crystal; symmetry; theory; calculated least direct gap [eV]
NaCaN; F-43m; r2SCAN; 2.17